DFT results

When one CO2 molecule in porous organosilicate glass (SiCOH) with two methyl groups to three Si (modelled as Si27C18O45H54) (at one cell's bottleneck, centred 2.5 Å from the nearest atom of the undisturbed glass, closest contact O to H 2.64 Å) is calculated with r2SCAN+rVV10 (remark: the glass is a bond-switching model; one of the path's saddles is unconfirmed, so the barrier may be too low), the diffusion jump length λ is 2.8 Å, the maximum net displacement of a glass atom in the jump over the barrier is 0.4 Å, the energy barrier for that single jump from its higher-energy side at coarser settings is 0.03 eV and the saddle-point energy of that single hop relative to its lower-energy endpoint (lower-precision settings) is 0.15 eV. When one H2 molecule in amorphous TiO2 (at one cell's bottleneck, in a ring of 5 Ti and 5 O atoms, centred 1.11 Å from the nearest atom of the undisturbed glass, closest contact H to O 1.98 Å) is calculated with r2SCAN+rVV10 (remark: a learned potential made the glass; for the intact gas, which may also react with the glass), the diffusion jump length λ is 3.2 Å, the maximum net displacement of a glass atom in the jump over the barrier is 0.5 Å, the energy barrier for that single jump from its higher-energy side at coarser settings is 0.61 eV and the saddle-point energy of that single hop relative to its lower-energy endpoint (lower-precision settings) is 0.62 eV. When one CH4 molecule in SiO2 (amorphous, ordinary density, from bond switching) (at one cell's limiting aperture, a ring window of 8 Si and 8 O atoms, centered 2.13 Å from the closest atom of the undeformed glass, nearest contact H–O 2.18 Å) is calculated with r2SCAN+rVV10 (remark: the glass is a bond-switching model), the diffusion jump length λ is 6.3 Å, the maximum net displacement of a glass atom in the jump over the barrier is 0.1 Å, the energy barrier for that single jump from its higher-energy side at coarser settings is 1.62 eV and the saddle-point energy of that single hop relative to its lower-energy endpoint (lower-precision settings) is 1.62 eV. We ran r2SCAN+rVV10 on one NH3 molecule in amorphous sp²-bonded BN (at one cell's bottleneck, in a ring of 6 B and 6 N atoms, centred 1.88 Å from the nearest atom of the undisturbed glass, closest contact H to N 1.82 Å) (remark: the glass is a bond-switching model; for the intact gas, which may also react with the glass; a lower path may be missing) and found that its diffusion jump length λ is 4.3 Å, its maximum net displacement of a glass atom in the jump over the barrier is 0.4 Å, its energy barrier for that single jump from its higher-energy side at coarser settings is 2.36 eV and its saddle-point energy of that single hop relative to its lower-energy endpoint (lower-precision settings) is 3.79 eV. We ran r2SCAN+rVV10 on one Ne atom in amorphous Si2N2O (at one cell's bottleneck, in a ring of 5 Si, 4 N and 1 O atoms, centred 2.07 Å from the nearest atom of the undisturbed glass, closest contact Ne to N 2.31 Å) (remark: a learned potential made the glass) and found that its diffusion jump length λ is 5.2 Å, its maximum net displacement of a glass atom in the jump over the barrier is 0.3 Å, its energy barrier for that single jump from its higher-energy side at coarser settings is 0.81 eV and its saddle-point energy of that single hop relative to its lower-energy endpoint (lower-precision settings) is 1.49 eV. We ran r2SCAN+rVV10 on one Ne atom in hydrogenated amorphous silicon carbide (a-SiC:H, 42 at.% H, Si40C44H60 cell) (at the bottleneck of one simulation cell, centered 1.71 Å from the nearest atom of the unperturbed glass, shortest guest–host contact Ne···H 1.93 Å) (remark: the glass is a bond-switching model) and found that its diffusion jump length λ is 3.2 Å, its maximum net displacement of a glass atom in the jump over the barrier is 0.2 Å, its energy barrier for that single jump from its higher-energy side at coarser settings is 0.24 eV and its saddle-point energy of that single hop relative to its lower-energy endpoint (lower-precision settings) is 0.38 eV. When one HF molecule in amorphous Si:H at 10 at.% H concentration (cell composition H12Si108) (passing through one cell's bottleneck, a ring of 10 Si, centre 2.08 Å from the closest atom of the undisturbed matrix, closest approach of H to Si 2.29 Å) is calculated with r2SCAN+rVV10 (remark: a learned potential made the glass; for the intact gas, which may also react with the glass), the diffusion jump length λ is 4.6 Å, the maximum net displacement of a glass atom in the jump over the barrier is 0.2 Å, the energy barrier for that single jump from its higher-energy side at coarser settings is 2.78 eV and the saddle-point energy of that single hop relative to its lower-energy endpoint (lower-precision settings) is 3.38 eV. When one Xe atom in phosphosilicate glass (PSG) with P:Si = 1:8 (Si32P4O74 model) (bottleneck geometry for a single cell: centre to nearest atom of the empty glass 2.21 Å, ring composition 9 Si, 1 P and 10 O, shortest guest–glass separation Xe···O 2.89 Å) is calculated with r2SCAN+rVV10 (remark: the glass is a bond-switching model), the diffusion jump length λ is 6.7 Å, the maximum net displacement of a glass atom in the jump over the barrier is 0.4 Å, the energy barrier for that single jump from its higher-energy side at coarser settings is 1.48 eV and the saddle-point energy of that single hop relative to its lower-energy endpoint (lower-precision settings) is 2.03 eV. We ran r2SCAN+rVV10 on one Ne atom in Si42C10O64 model of amorphous silicon oxycarbide containing 9 at.% carbon and no hydrogen (at one cell's limiting aperture, a ring window of 7 Si and 7 O atoms, centered 2.28 Å from the closest atom of the undeformed glass, nearest contact Ne–O 2.43 Å) (remark: the glass is a bond-switching model) and found that its diffusion jump length λ is 5.8 Å, its maximum net displacement of a glass atom in the jump over the barrier is 0.0 Å, its energy barrier for that single jump from its higher-energy side at coarser settings is 0.31 eV and its saddle-point energy of that single hop relative to its lower-energy endpoint (lower-precision settings) is 0.31 eV. When one N2 molecule in hydrogenated amorphous silicon carbonitride (SiCN:H) with 21% H (modelled as Si46N32C26H28) (at one cell's bottleneck, in a ring of 11 Si, 5 C and 6 N atoms, centred 1.77 Å from the nearest atom of the undisturbed glass, closest contact N to H 2.08 Å) is calculated with r2SCAN+rVV10 (remark: the glass is a bond-switching model; for the intact gas, which may also react with the glass; the top is approximate, as no saddle converged), the diffusion jump length λ is 5.2 Å, the maximum net displacement of a glass atom in the jump over the barrier is 0.2 Å, the energy barrier for that single jump from its higher-energy side at coarser settings is 0.60 eV and the saddle-point energy of that single hop relative to its lower-energy endpoint (lower-precision settings) is 0.73 eV. When one N2 molecule in amorphous Al2SiO5 network (bottleneck in one glass model, ring made of 2 Al, 3 Si and 5 O atoms, centred 1.59 Å from the nearest unperturbed host atom, closest guest–host contact N–Al at 2.05 Å) is calculated with r2SCAN+rVV10 (remark: a learned potential made the glass), the diffusion jump length λ is 4.9 Å, the maximum net displacement of a glass atom in the jump over the barrier is 0.7 Å, the energy barrier for that single jump from its higher-energy side at coarser settings is 2.43 eV and the saddle-point energy of that single hop relative to its lower-energy endpoint (lower-precision settings) is 2.61 eV. We ran r2SCAN+rVV10 on one H2O molecule in organosilicate glass (SiCOH) with one methyl group to three Si (modelled as Si30C10O55H30) (at one cell's bottleneck, centred 0.85 Å from the nearest atom of the undisturbed glass, closest contact H to O 1.95 Å) (remark: the glass is a bond-switching model; a lower path may be missing) and found that its diffusion jump length λ is 1.4 Å, its maximum net displacement of a glass atom in the jump over the barrier is 1.5 Å, its energy barrier for that single jump from its higher-energy side at coarser settings is 0.08 eV and its saddle-point energy of that single hop relative to its lower-energy endpoint (lower-precision settings) is 0.10 eV. When one He atom in methylated silica glass (SiCOH) with equal numbers of methyl groups and Si atoms (simulation cell Si22C22O33H66) (at the bottleneck of one simulation cell, centered 1.49 Å from the nearest atom of the unperturbed glass, shortest guest–host contact He···H 2.26 Å) is calculated with r2SCAN+rVV10 (remark: the glass is a bond-switching model), the diffusion jump length λ is 4.7 Å, the maximum net displacement of a glass atom in the jump over the barrier is 1.7 Å, the energy barrier for that single jump from its higher-energy side at coarser settings is 0.09 eV and the saddle-point energy of that single hop relative to its lower-energy endpoint (lower-precision settings) is 0.21 eV. We ran r2SCAN+rVV10 on one H2O molecule in amorphous HfSiO4 network (bottleneck geometry for a single cell: centre to nearest atom of the empty glass 1.82 Å, ring composition 2 Hf, 5 Si and 7 O, shortest guest–glass separation H···O 1.77 Å) (remark: a learned potential made the glass; for the intact gas, which may also react with the glass) and found that its diffusion jump length λ is 2.3 Å, its maximum net displacement of a glass atom in the jump over the barrier is 0.6 Å, its energy barrier for that single jump from its higher-energy side at coarser settings is 0.08 eV and its saddle-point energy of that single hop relative to its lower-energy endpoint (lower-precision settings) is 1.23 eV. We ran r2SCAN+rVV10 on one He atom in amorphous Nb2O5 network (at one cell's limiting aperture, a ring window of 6 Nb and 6 O atoms, centered 2.08 Å from the closest atom of the undeformed glass, nearest contact He–O 2.35 Å) (remark: a learned potential made the glass) and found that its diffusion jump length λ is 4.2 Å, its maximum net displacement of a glass atom in the jump over the barrier is 0.2 Å, its energy barrier for that single jump from its higher-energy side at coarser settings is 0.11 eV and its saddle-point energy of that single hop relative to its lower-energy endpoint (lower-precision settings) is 0.19 eV. When one H2 molecule in a-SiCN:H with 39 at.% H (modeled as Si36N22C28H54) (at the diffusion bottleneck of one model cell, within a ring of 13 silicon, 10 carbon and 3 nitrogen atoms, centred 1.99 Å from the nearest atom of the undistorted glass, with a closest contact of 2.13 Å between H and H) is calculated with r2SCAN+rVV10 (remark: the glass is a bond-switching model), the diffusion jump length λ is 5.4 Å, the maximum net displacement of a glass atom in the jump over the barrier is 0.1 Å, the energy barrier for that single jump from its higher-energy side at coarser settings is 0.31 eV and the saddle-point energy of that single hop relative to its lower-energy endpoint (lower-precision settings) is 0.32 eV. We ran r2SCAN+rVV10 on one CO2 molecule in amorphous Si4O5N2 network (bottleneck geometry for a single cell: centre to nearest atom of the empty glass 1.88 Å, ring composition 8 Si, 3 N and 5 O, shortest guest–glass separation C···O 2.39 Å) (remark: a learned potential made the glass; for the intact gas, which may also react with the glass) and found that its diffusion jump length λ is 4.2 Å, its maximum net displacement of a glass atom in the jump over the barrier is 0.6 Å, its energy barrier for that single jump from its higher-energy side at coarser settings is 0.32 eV and its saddle-point energy of that single hop relative to its lower-energy endpoint (lower-precision settings) is 1.16 eV. We ran r2SCAN+rVV10 on one H2 molecule in amorphous Ta2O5 (at one cell's bottleneck, in a ring of 5 Ta and 5 O atoms, centred 1.69 Å from the nearest atom of the undisturbed glass, closest contact H to O 1.92 Å) (remark: a learned potential made the glass) and found that its diffusion jump length λ is 6.4 Å, its maximum net displacement of a glass atom in the jump over the barrier is 0.5 Å, its energy barrier for that single jump from its higher-energy side at coarser settings is 1.06 eV and its saddle-point energy of that single hop relative to its lower-energy endpoint (lower-precision settings) is 1.39 eV. When one Ne atom in organosilicate glass (SiCOH) with CH2 as a quarter of its bridges (modelled as Si32C16O48H32) (at one cell's bottleneck, in a ring of 8 Si, 2 C and 6 O atoms, centred 2.15 Å from the nearest atom of the undisturbed glass, closest contact Ne to H 2.24 Å) is calculated with r2SCAN+rVV10 (remark: the glass is a bond-switching model), the diffusion jump length λ is 5.4 Å, the maximum net displacement of a glass atom in the jump over the barrier is 0.1 Å, the energy barrier for that single jump from its higher-energy side at coarser settings is 0.41 eV and the saddle-point energy of that single hop relative to its lower-energy endpoint (lower-precision settings) is 0.43 eV. We ran r2SCAN+rVV10 on one He atom in amorphous ZrSiO4 (at one cell's bottleneck, in a ring of 3 Zr, 2 Si and 5 O atoms, centred 1.99 Å from the nearest atom of the undisturbed glass, closest contact He to O 2.15 Å) (remark: a learned potential made the glass) and found that its diffusion jump length λ is 2.5 Å, its maximum net displacement of a glass atom in the jump over the barrier is 0.2 Å, its energy barrier for that single jump from its higher-energy side at coarser settings is 0.04 eV and its saddle-point energy of that single hop relative to its lower-energy endpoint (lower-precision settings) is 0.27 eV. We ran r2SCAN+rVV10 on one H2 molecule in amorphous MgSiO3 (at one cell's bottleneck, in a ring of 4 Mg, 1 Si and 5 O atoms, centred 1.81 Å from the nearest atom of the undisturbed glass, closest contact H to O 1.87 Å) (remark: a learned potential made the glass; bonds of the glass change; counted from a lower form of the glass) and found that its diffusion jump length λ is 3.6 Å, its maximum net displacement of a glass atom in the jump over the barrier is 0.9 Å, its energy barrier for that single jump from its higher-energy side at coarser settings is 0.07 eV and its saddle-point energy of that single hop relative to its lower-energy endpoint (lower-precision settings) is 1.22 eV. We ran r2SCAN+rVV10 on one H2 molecule in amorphous SiBCN with 8% H (modelled as Si28B24N54C8H10) (at one cell's bottleneck, in a ring of 8 Si, 3 B and 11 N atoms, centred 1.91 Å from the nearest atom of the undisturbed glass, closest contact H to H 1.86 Å) (remark: the glass is a bond-switching model; for the intact gas, which may also react with the glass) and found that its diffusion jump length λ is 5.1 Å, its maximum net displacement of a glass atom in the jump over the barrier is 0.1 Å, its energy barrier for that single jump from its higher-energy side at coarser settings is 0.45 eV and its saddle-point energy of that single hop relative to its lower-energy endpoint (lower-precision settings) is 0.48 eV. When one CO2 molecule in a-C:H with a hydrogen content of 36 at.% (simulation cell C96H54) (at the bottleneck of one cell, 21-membered C ring, centered 1.52 Å from the nearest atom of the unperturbed glass, shortest contact O–H 1.83 Å) is calculated with r2SCAN+rVV10 (remark: the glass is a bond-switching model; for the intact gas, which may also react with the glass), the diffusion jump length λ is 5.6 Å, the maximum net displacement of a glass atom in the jump over the barrier is 0.6 Å, the energy barrier for that single jump from its higher-energy side at coarser settings is 0.27 eV and the saddle-point energy of that single hop relative to its lower-energy endpoint (lower-precision settings) is 1.93 eV. We ran r2SCAN+rVV10 on one H2 molecule in borophosphosilicate glass with three B and two P to 14 Si (modelled as Si28B6P4O75) (at one cell's bottleneck, in a ring of 4 Si, 1 B, 2 P and 7 O atoms, centred 1.96 Å from the nearest atom of the undisturbed glass, closest contact H to O 2.35 Å) (remark: the glass is a bond-switching model) and found that its diffusion jump length λ is 4.8 Å, its maximum net displacement of a glass atom in the jump over the barrier is 0.2 Å, its energy barrier for that single jump from its higher-energy side at coarser settings is 0.42 eV and its saddle-point energy of that single hop relative to its lower-energy endpoint (lower-precision settings) is 0.44 eV.